Calculated properties

gas-phase dissociative ionization e⁻ + SbCl3(SMe2) → SbCl2(SMe2)⁺ + Cl + 2 e⁻
functional: B2GP-PLYP-D3(BJ)//ωB97X-D3(BJ)
remark: not checked against measurements
thermochemical threshold energy at 0 K: 9.66 eV

gas-phase dissociative ionization e⁻ + Hf(NH2)(NMe2)2 → Hf(NH2)(NMe2) + NMe2⁺ (rearranged) + 2 e⁻
functional: r2SCAN-D4//ωB97X-D3(BJ)
remark: not checked against measurements
thermochemical threshold energy at 0 K: 10.03 eV

the gas-phase dissociative electron attachment e⁻ + NiCl2(tmeda) → NiCl2⁻ + tmeda, tmeda: tetramethylethylenediamine
functional: ωB97M-V//ωB97X-D3(BJ)
remark: not checked against measurements
thermochemical threshold energy at 0 K: -0.56 eV

gas-phase ion-pair process e⁻ + Mn(NH2)(CO)3 → Mn(CO)3⁺ + NH2⁻ + e⁻
functional: ωB97M-V//ωB97X-D3(BJ)
remark: not checked against measurements; unsure, as CCSD(T) disagrees
thermochemical threshold energy at 0 K: 8.85 eV

GeF4⁻ + PH3 channel of dissociative attachment to GeF4(PH3) in the gas phase
functional: CCSD(T)//ωB97X-D3(BJ)
remark: not checked against measurements
thermochemical threshold energy at 0 K: -1.23 eV

the gas-phase dissociative electron attachment e⁻ + Hf(OMe)4(OMe2) → Hf(OMe)4⁻ + Me2O
functional: PBE0-D3(BJ)//ωB97X-D3(BJ)
remark: not checked against measurements
thermochemical threshold energy at 0 K: 1.10 eV

gas-phase ion-pair formation e⁻ + Sn(iPr)(NMe2) → Sn(iPr)⁻ + NMe2⁺ (rearranged) + e⁻
functional: PBE0-D3(BJ)//ωB97X-D3(BJ)
remark: not checked against measurements
thermochemical threshold energy at 0 K: 7.43 eV

gas-phase e⁻ + MoO2Cl2(OC4H8) → MoOCl2(OC4H8) + O⁺ + 2 e⁻, thf: tetrahydrofuran
functional: r2SCAN-D4//ωB97X-D3(BJ)
remark: not checked against measurements; a ground state's spin is unsure
thermochemical threshold energy at 0 K: 19.65 eV